DFT results

PBEsol gives MoB3 (R-3m) (+1.6% biaxial strain in the (0001) plane) (remark: without LO-TO splitting) a maximum zone-center phonon frequency (no LO-TO splitting) of 908 1/cm.
rVV10 gives trigonal HfW3Se7Te (P3m1) (remark: without LO-TO splitting) a maximum zone-center phonon frequency (no LO-TO splitting) of 274 1/cm.
r2SCAN gives tetragonal ZrAuGe2 (P4/nmm) (remark: without LO-TO splitting) a maximum zone-center phonon frequency (no LO-TO splitting) of 212 1/cm.
MACE-MPA-0 (machine-learned potential) predicts that rhombohedral WB2 (R-3m) (remark: without LO-TO splitting) has a maximum zone-center phonon frequency (no LO-TO splitting) of 869 1/cm.